formula & symmetry & method & result \\
\hline
LaO(O2) & No. 63 & harmonic phonons (r²SCAN, with PBEsol's Born charges) & zero-point energy by r2SCAN 58.9 meV per atom; top of the phonon spectrum by r2SCAN 1229 cm⁻¹; lowest phonon among the waves that double the cell (negative if imaginary) by r2SCAN 22 cm⁻¹; ratio of the lowest phonon gap's upper edge to its lower (1 if there is no gap) by r2SCAN 1.23; harmonic heat capacity per volume at 298 K by r2SCAN 2.497 MJ/(m³·K) \\
Tl3MnO4 & No. 173 & harmonic phonons (r²SCAN, with PBEsol+U's Born charges) & zero-point energy by r2SCAN 46.1 meV per atom; top of the phonon spectrum by r2SCAN 802 cm⁻¹; lowest phonon among the waves that double the cell (negative if imaginary) by r2SCAN 13 cm⁻¹; ratio of the lowest phonon gap's upper edge to its lower (1 if there is no gap) by r2SCAN 1.14; root-mean-square displacement of Tl along one axis at 0 K by r2SCAN 0.0456 Å; mean frequency of Tl's vibrations by r2SCAN 53 cm⁻¹ \\
Li4FeSbTe2O12 & No. 1 & harmonic phonons (r²SCAN, with PBEsol+U's Born charges) & zero-point energy by r2SCAN 73.8 meV per atom; top of the phonon spectrum by r2SCAN 807 cm⁻¹; lowest phonon among the waves that double the cell (negative if imaginary) by r2SCAN 44 cm⁻¹; ratio of the lowest phonon gap's upper edge to its lower (1 if there is no gap) by r2SCAN 1.03; harmonic heat capacity per volume at 298 K by r2SCAN 3.004 MJ/(m³·K) \\